First-principles data

[HSE06 hybrid DFT] chalcopyrite magnesium silicon diphosphide, -2% uniaxial strain along [110]: theoretical Eg = 2.1 eV [measured: unstrained MgSiP2 (chalcopyrite, I-42d): band gap 2.03 eV (298 K, pseudodirect, E perpendicular to c, photoconductivity)]
[HSEsol] MgRaPH [#156], +1% biaxial strain in the (0001) plane, other dimensions held: theoretical Eg = 2.6 eV
[LDA (VWN)] NbPt [Pmma], -1.6% uniaxial strain along [001]: theoretical Eg = 0.0 eV [measured: unstrained NbPt (phase not stated): band gap 0 eV (a metal, no gap)]
[HSE06 hybrid DFT] CoRuMoSi₃ [#25]: theoretical Eg = 0.0 eV
[HSE06 hybrid DFT] MoKCs₂Br₃F₃ [#42]: theoretical Eg = 3.1 eV
[HSE06+D3] GaPSe₄ [#112], at 1.5 GPa: theoretical Eg = 2.3 eV
[HSE06 hybrid DFT] WZr₃ [#71], on the lattice of Ta3W: theoretical Eg = 0.0 eV
[GGA-PBEsol] barium aluminum oxide (BaAl₂O₄) [#5], -1.2% uniaxial strain along [001]: theoretical Eg = 4.1 eV [measured: unstrained BaAl2O4 (P63): band gap 5.8 eV (approximate)]